Calculated properties

cubic Y2O3 [Ia-3], interstitial O next to interstitial O, charge -2, C1 symmetry, atom: the defect's O nearest to O, with 1 O and 3 Y as neighbours
functional: r2SCAN
highest local vibrational mode (LVM) frequency with only this atom allowed to move: 670 cm-1
middle principal Einstein frequency of the atom with the rest of the lattice held fixed: 509 cm-1
lowest principal Einstein frequency of the atom with the rest of the lattice held fixed: 280 cm-1

β-Ga2O3 [C2/m], N on O's site next to N on O's site, charge +2, at a 3-fold site of O, Ci symmetry, atom: the other of the defect's two N, with 1 N and 2 Ga as neighbours
functional: r2SCAN
highest local vibrational mode (LVM) frequency with only this atom allowed to move: 1128 cm-1
middle principal Einstein frequency of the atom with the rest of the lattice held fixed: 639 cm-1
lowest principal Einstein frequency of the atom with the rest of the lattice held fixed: 411 cm-1

BN [F-43m], B on N's site, charge +4, C3v symmetry, atom: the defect's B, with 3 N and 3 B as neighbours
functional: PBEsol at r²SCAN's lattice
highest local vibrational mode (LVM) frequency with only this atom allowed to move: 709 cm-1

wurtzite GaN [P63mc], interstitial N next to interstitial N, charge 0, C1 symmetry, atom: the other of the defect's two N, with 2 N and 1 Ga as neighbours
functional: r2SCAN
highest local vibrational mode (LVM) frequency with only this atom allowed to move: 1167 cm-1
middle principal Einstein frequency of the atom with the rest of the lattice held fixed: 986 cm-1
lowest principal Einstein frequency of the atom with the rest of the lattice held fixed: 433 cm-1

diamond cubic Si [Fd-3m], Pt on Si's site next to interstitial Li, charge 0, Cs but nearly C3v symmetry, atom: the defect's Li, with 9 Si and 1 Pt as neighbours
functional: r2SCAN
remark: the ground state's spin is unsure; may depend on the cell's size and k-points
highest local vibrational mode (LVM) frequency with only this atom allowed to move: 447 cm-1
middle principal Einstein frequency of the atom with the rest of the lattice held fixed: 407 cm-1
lowest principal Einstein frequency of the atom with the rest of the lattice held fixed: 398 cm-1

cubic diamond (carbon), substitutional S complexed with substitutional S (S(C)–S(C)), charge +1, C2h symmetry, atom: the other of the defect's two S, with 3 C and 1 S as neighbours
functional: PBEsol at r²SCAN's lattice
highest local vibrational mode (LVM) frequency with only this atom allowed to move: 774 cm-1

4H-silicon carbide [P6_3mc, #186], As replacing Si complexed with F replacing C (As(Si)–F(C)), 4H polytype, charge 0, C1 symmetry, atom: the defect's F, with 2 Si as neighbours
functional: HSE06 at r²SCAN's lattice
highest local vibrational mode (LVM) frequency with only this atom allowed to move: 649 cm-1

cubic indium phosphide [F-43m, #216], C replacing P complexed with a P vacancy defect (C(P)–Vac(P)), charge +2, Cs symmetry, atom: the defect's C, with 4 In as neighbours
functional: r2SCAN
highest local vibrational mode (LVM) frequency with only this atom allowed to move: 568 cm-1
middle principal Einstein frequency of the atom with the rest of the lattice held fixed: 527 cm-1
lowest principal Einstein frequency of the atom with the rest of the lattice held fixed: 460 cm-1